Calculated properties

Task: estimate the HSE06 result for fully strained AlAs on GaAs(001) (the stack's interface 2) (remark: not checked against measurements).
Answer: conduction band offset (CBM of AlAs less that of GaAs) 0.21 eV

Q: What does HISS give for a stack of pseudomorphic GaP on Si(001) (the stack's interface 1) (remark: not checked against measurements)?
A: The conduction band offset (CBM of GaP less that of Si) is 0.30 eV.

Q: What does TASK give for a stack of pseudomorphic Si0.75Ge0.25 on Si(001) (the stack's interface 2) (remark: not checked against measurements)?
A: The conduction band offset (CBM of Si less that of Si0.75Ge0.25) is -0.07 eV.

Q: What does HSE06 on r²SCAN+rVV10 geometries give for single-layer Bi2Se3 on top of polar single-layer α-In2Se3 (1×1/1×1 interface, polar sheet strained to commensurability, its P toward Bi2Se3, contact on its CN = 4 side) (remark: not checked against measurements)?
A: The E_CBM(Bi2Se3) − E_CBM(polar layer) is -0.903 eV and the E_C of Bi2Se3 relative to E_vac on the polar-layer side of the stack is -6.303 eV.

Q: What does r²SCAN+rVV10 give for monolayer InSe on a polar monolayer of α-In2Se3-type Al2Te3 (1×1 on 1×1 cells, the polar layer strained to fit, the polar layer's dipole towards InSe, which lies on its fourfold side) (remark: not checked against measurements; rough, as the gap is nearly or fully closed)?
A: The E_CBM(InSe) − E_CBM(polar layer) is -0.963 eV and the E_C of InSe relative to E_vac on the polar-layer side of the stack is -5.510 eV.

Task: estimate the optB86b-vdW result for single-layer MoS2 stacked on polar single-layer Al2Se3 with the α-In2Se3 structure (2×2 on √3×√3 R30°, polar layer lattice-matched by strain and polarized toward MoS2, contact on its tetrahedral side) (remark: not checked against measurements).
Answer: E_CBM(MoS2) − E_CBM(polar layer) -1.410 eV and E_C of MoS2 relative to E_vac on the polar-layer side of the stack -6.032 eV

Q: What does HSE06 give for fully strained Al0.25Ga0.75As on GaAs(001) (the stack's interface 2) (remark: the alloy is an ordered stand-in; not checked against measurements)?
A: The conduction band offset (CBM of Al0.25Ga0.75As less that of GaAs) is 0.19 eV.

Task: estimate the rev-vdW-DF2 result for monolayer MoS2 on a polar monolayer of CuGaP2Se6 (2×2 on 1×1 cells, the polar layer strained to fit, the polar layer's dipole towards MoS2, which lies on its side with the Cu) (remark: not checked against measurements).
Answer: E_CBM(MoS2) − E_CBM(polar layer) 0.337 eV and E_C of MoS2 relative to E_vac on the polar-layer side of the stack -4.575 eV

Task: estimate the HSE06 result for a stack of pseudomorphic Ge on Si0.25Ge0.75(001) (the stack's interface 1) (remark: not checked against measurements).
Answer: conduction band offset (CBM of Si0.25Ge0.75 less that of Ge) -0.05 eV